Simulation summary

Task: estimate the HSE06 result for BeCd3Se2Te2 (Pmm2) (remark: without LO-TO splitting).
Answer: highest-frequency Γ mode without LO–TO splitting 445 1/cm

Task: estimate the r2SCAN result for Ba2Nb2O7 (C2/m) (under 12 GPa pressure) (remark: without LO-TO splitting).
Answer: highest-frequency Γ mode without LO–TO splitting 859 1/cm

Task: estimate the PET-OMat-S (machine-learned potential) result for Cs4Cu3Ag (Pmm2) (+1% biaxial strain in the (001) plane) (remark: without LO-TO splitting).
Answer: highest-frequency Γ mode without LO–TO splitting 177 1/cm

Q: What does PET-MAD-S 1.6 (machine-learned potential) give for Nb5Ni (Cmmm) (under 15 GPa pressure) (remark: without LO-TO splitting)?
A: The highest-frequency Γ mode without LO–TO splitting is 271 1/cm.